According to transition-state theory on optB88-vdW//r2SCAN+rVV10, the reaction Ru(acac)2(CO)2 → Ru(acac)(CO)2* + acac* (Ru(acac)2(CO)2 = bis(acetylacetonato)dicarbonylruthenium) on bare Cu(111) (1.48 nm² cell, gas at 10 Pa) (remark: r2SCAN+rVV10 missed its lab check on sticking probabilities; a higher saddle may lie on the way) has a log10 of the reverse rate constant in s⁻¹ at 250 °C of 8.2.
At the transition-state theory on optB88-vdW//r2SCAN+rVV10 level, the reaction MoO2Cl* + H2 → MoHOCl(OH)* on wurtzite CoO(0001) with 5.7 bridging OH per nm² (a model of cobalt's native oxide), carrying the product of MoO2Cl2 → MoO2Cl* + Cl* (surface cell area 1.40 nm², p = 10 Pa) (remark: not checked against measurements; other bonds change too; the product can fall back, so it assumes a further step that takes 1 s; this method nearly closes the oxide's gap; with estimated vibrations) shows a common logarithm of the net per-site reaction rate in s⁻¹ at 150 °C, competition from other reactions ignored of -15.5, a common logarithm of the net per-site reaction rate in s⁻¹ at 250 °C, competition from other reactions ignored of -14.4, a common logarithm of the net per-site reaction rate in s⁻¹ at 350 °C, competition from other reactions ignored of -14.0 and a common logarithm of the net per-site reaction rate in s⁻¹ at 450 °C, competition from other reactions ignored of -13.6.
At the optB88-vdW//r2SCAN+rVV10 level, the reaction O-[C3H9Si]* + Y(MeCp)3 → O-Y(MeCp)2* + [C3H9Si]MeCp (Y(MeCp)3 = tris(methylcyclopentadienyl)yttrium) at a full inhibitor layer of (dimethylamino)trimethylsilane (bound by SiMe3(NMe2) + H* → SiC3H9* + C2H7N; 2.8 per nm²) on amorphous SiO2 with 4.1 OH per 100 Å² of surface (cell footprint 1.45 nm²) (remark: not checked against measurements; a spectator ligand has slipped on or left its metal; one patch of a glass that a learned potential made; the slab has a lower form) shows a ΔE, separated reactants → adsorbed products of 1.97 eV.
At the transition-state theory on ωB97M-V//r2SCAN+rVV10 level, the reaction O-H* + Hf(OiPr)4 → O-Hf(OiPr)3* + iPrOH (Hf(OiPr)4 = tetraisopropoxohafnium) at a full inhibitor layer of aniline (bound by aniline + OH* → C6H6N* + H2O; 4.2 per nm²) on amorphous HfO2 with 6.7 OH per nm² (1.19 nm² cell, gas at 10 Pa) (remark: not checked against measurements; a surface atom is drawn up, over an unknown barrier; an unconfirmed saddle; crowded by its periodic images; one patch of a glass that a learned potential made; with estimated vibrations) shows a common logarithm of the net per-site reaction rate in s⁻¹ at 150 °C, competition from other reactions ignored of -12.6, a common logarithm of the net per-site reaction rate in s⁻¹ at 250 °C, competition from other reactions ignored of -11.2 and a common logarithm of the net per-site reaction rate in s⁻¹ at 350 °C, competition from other reactions ignored of -10.2.
At the transition-state theory on r2SCAN+rVV10 level, the reaction [C4H9S]* + MoCl5 → Cl* + [C4H9S]MoCl4 at a full inhibitor layer of butanethiol (bound by BuSH → C4H9S* + ½ H2; 5.3 per nm²) on W(110), with half a layer of O in threefold hollows (2×1) (1.70 nm² cell, gas at 10 Pa) (remark: not checked against measurements; each molecule is taken to wait as the bound ion; with estimated vibrations) shows an Arrhenius-form activation energy for release of the gaseous product from the surface at 400 °C of 1.50 eV, a log10(A_des / s⁻¹) for the gaseous product at 400 °C of 19.5 and a log10 k_des (k_des in s⁻¹) for the gaseous product at 400 °C of 8.2.
According to optB88-vdW//r2SCAN+rVV10, the reaction [C8H11O2Si]* + Mo(CO)6 → [C8H11O2Si]Mo(CO)5* + CO at a full inhibitor layer of trimethoxy(phenyl)silane (bound by SiPh(OMe)3 + H* → SiC8H11O2* + CH4O; 1.8 per nm²), less one molecule per cell, on amorphous Al2O3 with 7.2 OH per 100 Å² of surface (cell footprint 1.11 nm²) (remark: not checked against measurements; one patch of a glass that a learned potential made; the slab has a lower form) has an energy of the transition state with respect to the separated reactants of 0.47 eV, an energy barrier with respect to the adsorbed state of 1.46 eV, a ΔE, separated reactants → adsorbed products of -0.09 eV and an energy of the separated products relative to the separated reactants of 0.16 eV.
At the r2SCAN+rVV10 level, (benzene)(1,3-cyclohexadiene)ruthenium adsorbed on β-Si3N4(0001) with 6.0 OH and 6.0 NH per nm² (1.50 nm² cell) (remark: the slab has a lower form) shows a change in the cell's dipole moment on adsorption (positive if its positive end points outward) of 0.71 e Å, a ΔZPE for adsorption of 0.04 eV and a harmonic adsorption entropy at 250 °C and 1 bar of -194 J/(mol K).
At the rev-vdW-DF2//r2SCAN+rVV10 level, MoCl5 adsorbed on a full inhibitor layer of butanal (bound by butanal → C4H7O* + ½ H2; 6.1 per nm²), less one molecule per cell, on bare Co(0001) (1.47 nm² cell) (remark: not checked against measurements; it binds more strongly between the inhibitors; the adsorbed precursor is ionized, so this holds only at about one per cell; the inhibitors move aside, over an unknown barrier; the reference layer relaxed to a lower form) shows a ΔE_ads for the molecularly adsorbed state (negative = stable) of -1.07 eV.